Calculated properties

compound; system; theory; remark; result
clean (-111) face of m-HfO2; reaction AlCl3 → AlCl2* + Cl* (dissociative adsorption), simulation cell of area 1.31 nm²; r2SCAN+rVV10; the saddle covers only a later part of the step; Δμz per cell at the TS relative to the surface before reaction (z along the outward normal) -0.70 e Å
trimethylsilylated α-cristobalite SiO2(101) (2.4 OSiMe3/nm², 2.4 OH/nm²); "C atom (in a molecule with no bond to the surface; bonded to H and 2 C) of intact adsorbed 2,2,6,6-tetramethyl-3,5-heptanedione (enol), surface coverage 0.61 nm⁻²"; PBEsol ΔSCF on r2SCAN+rVV10 geometries; "its lab check passed, but had no case like this; one of several forms of this termination"; EB(C 1s) (adsorbate-free surface E_vac = 0, calibrated to one experimental line) 289.73 eV